Simulation summary

Formula & System & Method & Remark & Isotropic ²⁹Si hyperfine coupling a [MHz] & Axial ²⁹Si hyperfine coupling b (A∥ = a + 2b) [MHz] \\
\hline
diamond cubic silicon & defect pair of Mn at an interstitial site and substitutional Au, charge -1, spin 5/2, about C3v symmetry, nucleus: Si with 4 Si at 2.32 to 2.44 Å and 1 Mn at 2.50 Å, 2.5 Å from the atom with the most spin, mean of 3 alike & r2SCAN on HSE06 geometries & sensitive to the k-mesh; the isotropic part lacks core polarization & 2.15 & 1.28 \\
4H-silicon carbide & defect pair of vanadium replacing Si and Ga replacing Si, 4H polytype, charge -1, spin 1/2, on the hexagonal site of Si and the quasi-cubic site of Si, about Cs symmetry, nucleus: Si with 4 C at 1.86 to 1.89 Å, 3.1 Å from the atom with the most spin, mean of 4 alike & PBEsol on HSE06 geometries & the isotropic part lacks core polarization & -37.5 & -1.61 \\